DFT results

Compound	Case	Method	Remark	Result
clean c-TaN(100) with a distorted structure	surface Ta atom (bonded to 5 N, and to C of the adsorbate; 0.6 Å below the adsorbate-free surface's top heavy atom) beside intact adsorbed Pt(MeCp)Me3, θ = 0.65 nm⁻²	RPBE ΔSCF on r2SCAN+rVV10 geometries	its lab check passed, but had no case like this; the thin slab distorts; the surface is metastable, as it has a lower form; partly dissociated, with a bond stretched by over 18%; the slab is probably too thin, so it may be 0.4 eV off; its calibration, in a metal, may not carry over	binding energy of the Ta 4f7/2 photoemission line (zero at the Fermi level, calibrated using one measured line) 23.82 eV
bare NiSi (010) substrate (Pnma axes, b < a, c)	Ta atom (in F4Ta; bonded to 4 F, and to Si of the surface) of reacted TaF5 (split into F4Ta (on Si) and F (on Si)), θ = 0.89 nm⁻²	RPBE ΔSCF on r2SCAN+rVV10 geometries	its lab check passed, but had no case like this; the thin slab distorts; the surface is metastable, as it has a lower form; its calibration, in a metal, may not carry over; other products may be lower; less sure for a transition metal in a compound	binding energy of the Ta 4f7/2 photoemission line (zero at the Fermi level, calibrated using one measured line) 25.15 eV
non-crystalline HfO2 carrying 6.7 OH per nm² of surface	Ta atom (in C8H24N4Ta; bonded to 4 N, and to 2 O of the surface) of the adsorbed product of the step O-H* + Ta(NMe2)5 → O-Ta(NMe2)4* + HNMe2, θ = 0.84 nm⁻²	r2SCAN ΔSCF on r2SCAN+rVV10 geometries	its lab check passed, but had no case like this; one small patch, and a learned potential made the glass; its calibration, in a metal, may not carry over; the product may have lower forms; less sure for a transition metal in a compound	Ta 4f7/2 BE (vs. E_vac of the adsorbate-free surface, one-point calibration to experiment) 29.81 eV
non-crystalline Ta2O5 carrying 4.7 OH per nm² of surface	surface Ta atom (bonded to 5 O, and to S of the adsorbate; 3.8 Å below the adsorbate-free surface's top heavy atom) beside intact adsorbed EtSH, θ = 0.79 nm⁻²	PBEsol ΔSCF on r2SCAN+rVV10 geometries	its lab check passed, but had no case like this; one small patch, and a learned potential made the glass; the surface is metastable, as it has a lower form; its calibration, in a metal, may not carry over; less sure for a transition metal in a compound	Ta 4f7/2 BE (vs. E_vac of the adsorbate-free surface, one-point calibration to experiment) 30.16 eV
clean Ta(110)	surface Ta atom (bonded to 10 Ta, and to Si of the adsorbate; level with the adsorbate-free surface's top heavy atom) beside reacted SiMe3Cl (split into C3H9Si (on Ta) and Cl (on Ta)), θ = 0.81 nm⁻²	RPBE ΔSCF on r2SCAN+rVV10 geometries	its lab check passed, but had no case like this; other products may be lower	binding energy of the Ta 4f7/2 photoemission line (zero at the Fermi level, calibrated using one measured line) 21.85 eV; E_B(Ta 4f7/2) − E_B(substrate Ta 4f7/2) 0.28 eV
bare Cu(111)	Ta atom (in Cl4Ta; bonded to 4 Cl, and to 4 Cu of the surface) of the adsorbed product of the step TaCl5 → TaCl4* + Cl*, coverage 1.14 per nm²	RPBE ΔSCF on r2SCAN+rVV10 geometries	its lab check passed, but had no case like this; its calibration, in a metal, may not carry over; the product may have lower forms; less sure for a transition metal in a compound	binding energy of the Ta 4f7/2 photoemission line (zero at the Fermi level, calibrated using one measured line) 24.16 eV
hydroxylated α-Al2O3(0001) (15.3 bridging OH/nm²)	Ta atom (bonded to 5 O, and to O of the surface) of intact adsorbed Ta(OEt)5, θ = 0.73 nm⁻²	PBEsol ΔSCF on r2SCAN+rVV10 geometries	its lab check passed, but had no case like this; its calibration, in a metal, may not carry over; less sure for a transition metal in a compound	Ta 4f7/2 BE (vs. E_vac of the adsorbate-free surface, one-point calibration to experiment) 30.00 eV
clean Mo(110)	Ta atom (bonded to 4 N, and to Mo of the surface) of intact adsorbed Ta(NtBu)(NEt2)3, θ = 0.65 nm⁻²	RPBE ΔSCF on r2SCAN+rVV10 geometries	its lab check passed, but had no case like this; its calibration, in a metal, may not carry over; less sure for a transition metal in a compound	binding energy of the Ta 4f7/2 photoemission line (zero at the Fermi level, calibrated using one measured line) 23.24 eV